{"compound": "Au₆CaLa₂", "space_group": "No. 191", "method": "MS-B86bl", "remark": "doubtful: it includes the strain energy of another functional's geometry", "formation enthalpy [eV atom⁻¹]": -0.81}
{"compound": "Al5Sb3Se3", "space_group": "Pmm2", "method": "AM05", "remark": "doubtful: it includes the strain energy of another functional's geometry", "formation enthalpy [eV atom⁻¹]": -0.36}
{"compound": "BaMo₂O₈Tl₂", "space_group": "No. 166", "method": "DFT-r2SCAN", "formation enthalpy [eV atom⁻¹]": -2.20}
{"compound": "ordered Mg₀.₄Hg₀.₆Te₀.₅S₀.₃Se₀.₂", "space_group": "No. 5", "method": "DFT-HSE06", "formation enthalpy [eV atom⁻¹]": -0.63}
{"compound": "fergusonite lanthanum orthoniobate", "space_group": "No. 15", "method": "DFT (LDA)", "remark": "doubtful: it includes the strain energy of another functional's geometry", "formation enthalpy [eV atom⁻¹]": -3.49}
{"compound": "ordered Zn₀.₆Cd₀.₄S₀.₈Se₀.₂", "space_group": "No. 1", "method": "SevenNet-0+D3(BJ) (machine-learned potential)", "formation enthalpy [eV atom⁻¹]": -0.75}
{"compound": "Y2VAsO8", "space_group": "I-4m2", "method": "revTPSS", "formation enthalpy [eV atom⁻¹]": -2.69}
{"compound": "CaIrAl5Ga", "space_group": "P4mm", "method": "SevenNet-0 (machine-learned potential)", "formation enthalpy [eV atom⁻¹]": -0.50}
{"compound": "AgAu₅Ga₈Sr₂", "space_group": "No. 107", "method": "DFT-r2SCAN", "remark": "doubtful: it includes the strain energy of another functional's geometry", "formation enthalpy [eV atom⁻¹]": -0.44}
{"compound": "ordered Sc₂S₂.₅Se₀.₅", "space_group": "No. 12", "method": "DFT-PBEsol", "formation enthalpy [eV atom⁻¹]": -1.86}
{"compound": "SrCa3Rh", "space_group": "P-1", "method": "DFT-HSE06", "remark": "doubtful: it includes the strain energy of another functional's geometry", "formation enthalpy [eV atom⁻¹]": -0.23}
{"compound": "Sr2Pt2SiGe5", "space_group": "Amm2", "method": "MACE-MPA-0 (machine-learned potential)", "formation enthalpy [eV atom⁻¹]": -0.63}
{"compound": "YNi2SiP", "space_group": "I4mm", "method": "MS-B86bl", "remark": "doubtful: it includes the strain energy of another functional's geometry", "formation enthalpy [eV atom⁻¹]": -0.96}
{"compound": "CaAg2GeF8", "space_group": "Cmmm", "method": "DFT-HSE06", "formation enthalpy [eV atom⁻¹]": -2.45}
{"compound": "NiPtS₄", "space_group": "No. 10", "system": "nanosheet, 1-layer", "method": "DFT (LDA)", "remark": "doubtful: it includes the strain energy of another functional's geometry", "formation enthalpy [eV atom⁻¹]": -0.40}
{"compound": "Pt₃Ti₂Zn₂", "space_group": "No. 166", "method": "SevenNet-0 (machine-learned potential)", "formation enthalpy [eV atom⁻¹]": -0.78}